Simulation summary

Within r²SCAN+rVV10, Y4Bi2TeSe in No. 10 is found to have an Y–Se nearest-neighbor distance of 2.99 Å, an Y–Bi nearest-neighbor distance of 3.05 Å and an Y–Te nearest-neighbor distance of 3.07 Å.

Sr2MnSbO6 in No. 87 was studied in r²SCAN+U, where its unsigned quadrupole coupling constant (QCC) of Mn equals 16.6 MHz, its highest pure quadrupole resonance frequency of manganese equals 4.97 MHz, its Vzz(Sb) equals -10.1 ×10²¹ V/m², its quadrupole asymmetry parameter for antimony equals 0.00, its unsigned quadrupole coupling constant (QCC) of Sb equals 132 MHz and its highest pure quadrupole resonance frequency of antimony equals 39.6 MHz.

Within r²SCAN, Ti3V2Mn3 in No. 71 is found to have a B0 of 101 GPa.

C24H24BN in I-42m was studied in r²SCAN+rVV10, where its me* (DOS) equals 3.8 mₑ, its electron effective density of states (Nc) at 300 K equals 1.9e+20 per cm³, its energy offset of the second conduction band from the first equals 0.07 eV, its effective mass of a hole (m*h) equals 15 mₑ, its hole DOS effective mass equals 19 mₑ and its effective valence band density of states (300 K) equals 2.1e+21 per cm³.

MgSn3 in No. 221 was studied in r²SCAN, where its B0 equals 51 GPa.

Li4ReO5 in No. 2 was studied in r²SCAN, where its mean net atomic charge of Li from Bader analysis equals 0.90 e, its mean net atomic charge of Re from Bader analysis equals 2.78 e and its mean net atomic charge of O from Bader analysis equals -1.28 e.

FrCdAuS2 in No. 67 was studied in HSE06, where its calculated direct gap Eg^dir equals 3.21 eV, its calculated Eg (with SOC) equals 2.86 eV and its calculated minimum vertical band gap in the presence of SOC equals 3.04 eV.

Within r²SCAN+rVV10, Rb5LiBi2 in P63/mmc is found to have a volume of 46.9 A^3/atom.

NbAuBi in No. 139 was studied in r²SCAN, where its ρ × λ (worst axis) equals 43.4 ×10⁻¹⁶ Ω m².

Ti4C2BiSb in P-6m2 was studied in r²SCAN, where its ρ × λ (worst axis) equals 39.1 ×10⁻¹⁶ Ω m².

HfCoRuIn in F-43m was studied in r²SCAN, where its shear modulus equals 93.8 GPa, its E equals 236 GPa, its ν equals 0.26, its volumetric mass density equals 11.9 g/cc, its modulus of hydrostatic compression equals 161 GPa and its universal elastic anisotropy (AU) equals 0.08.

Pd5Au4Zn in P4/mmm was studied in r²SCAN, where its ρ × λ (worst axis) equals 16.3 ×10⁻¹⁶ Ω m².

Within r²SCAN, Hf3CSe3 in P21/m is found to have a DOS at EF of 0.20 per eV per atom.

K2Na2CeS4 in No. 12 was studied in r²SCAN+rVV10, where its hole effective mass along b equals 2.3 mₑ, its hole eff. mass (5° from ab-plane normal) equals 2.5 mₑ and its mh* (5° from a) equals 24 mₑ.

Within r²SCAN, Zr5Ga3S in No. 193 is found to have a real relative permittivity (n² − k²) at 633 nm of 3.6 and an ε″(633 nm) of 20.

La2Ag2In3 in Cmcm was studied in r²SCAN, where its ħω_p equals 2.61 eV, its Fermi-surface rms average of vF equals 2.85 ×10⁵ m/s, its ρ0λ product equals 23.0 ×10⁻¹⁶ Ω m², its lowest plasma frequency ωp equals 2.24 eV, its max. plasma freq. equals 3.03 eV and its best-axis ρλ equals 18.5 ×10⁻¹⁶ Ω m².

Within r²SCAN, Cs4BaV6O18 in No. 161 is found to have an electron band mass of 7.10 mₑ.

Na3AlS3 in No. 14 was studied in r²SCAN, where its r2SCAN band gap before spin-orbit correction equals 3.65 eV.

Within r²SCAN, Sc2MnCo3 in No. 194 is found to have a 11 component of the elastic stiffness tensor in Voigt notation of 215 GPa, a 12 component of the elastic stiffness tensor in Voigt notation of 106 GPa, a 13 component of the elastic stiffness tensor in Voigt notation of 69.2 GPa, a 33 component of the elastic stiffness tensor in Voigt notation of 184 GPa and a 44 component of the elastic stiffness tensor in Voigt notation of 24.1 GPa.

Within r²SCAN, La14Ru3Pt6 in No. 156 is found to have a mean atoms-in-molecules (AIM) basin volume for La of 25.4 Å³, a mean atoms-in-molecules (AIM) basin volume for Ru of 31.5 Å³ and a mean atoms-in-molecules (AIM) basin volume for Pt of 34.9 Å³.

Within r²SCAN, ZrTi2NbN4 in P2/m is found to have an interband contribution to ε2 at 3 eV of 2.6 and an interband contribution to ε2 at 5 eV of 5.7.

SrCrIn5 in P4/mmm was studied in r²SCAN, where its mean atoms-in-molecules (AIM) basin volume for Sr equals 18.9 Å³, its mean atoms-in-molecules (AIM) basin volume for Cr equals 16.3 Å³ and its mean atoms-in-molecules (AIM) basin volume for In equals 29.2 Å³.

SrAlSi2 in No. 164 was studied in r²SCAN, where its volume-specific absorption cross-section σ_abs/V of a small sphere in H₂O (400–700 nm) equals 7.3 μm²/μm³ and its volume-specific absorption cross-section σ_abs/V of a small sphere in H₂O (700–1350 nm) equals 3.0 μm²/μm³.

La6SnSe5 in No. 12 was studied in r²SCAN+rVV10, where its La 5d orbital occupancy per atom equals 2.1, its La 4f orbital occupancy per atom equals 0.2, its occupied La 4f band centre relative to EF equals -2.16 eV, its Sn 5s orbital occupancy per atom equals 1.3, its occupied Sn 5s band centre relative to EF equals -7.14 eV and its Sn 5p orbital occupancy per atom equals 3.0.

Within r²SCAN, Fe2Rh3Zn in No. 123 is found to have an interband contribution to ε2 at 3 eV of 20 and an interband contribution to ε2 at 5 eV of 6.1.

Rb2MgCl4 in No. 139 was studied in r²SCAN+rVV10, where its mean atoms-in-molecules (AIM) basin volume for Rb equals 27.9 Å³, its mean atoms-in-molecules (AIM) basin volume for Mg equals 5.4 Å³ and its mean atoms-in-molecules (AIM) basin volume for Cl equals 32.8 Å³.

Within r²SCAN + SOC, lithium cyanide in No. 62 is found to have a spin splitting ΔEVB of 0.00 meV, a linear-in-k valence-band spin-splitting parameter of 0.00 eV Å, a spin-splitting energy ΔE (CB) of 0.00 meV and a conduction-band spin-splitting constant α of 0.00 eV Å.

Within HSE06 + SOC, HgCdTeSe in No. 160 is found to have a largest principal hole effective mass of 1.5 mₑ, a hole DOS effective mass of 0.25 mₑ and an effective valence band density of states (300 K) of 3.2e+18 per cm³.

C10H13N2O7Re in P-1 was studied in HSE06, where its calculated direct gap Eg^dir equals 4.83 eV, its calculated Eg (with SOC) equals 4.69 eV and its calculated minimum vertical band gap in the presence of SOC equals 4.71 eV.

Within r²SCAN, D019 CrCo3 in P63/mmc is found to have a magnetic moment per atom of 0.32 μB/atom.

Mg6AlO8 in No. 225 was studied in r²SCAN, where its interband contribution to ε2 at 3 eV equals 0.11 and its interband contribution to ε2 at 5 eV equals 0.00.

Within r²SCAN + SOC, C10H14ClN3O2 in No. 9 is found to have a spin splitting ΔEVB of 0.00 meV and a spin-splitting energy ΔE (CB) of 0.00 meV.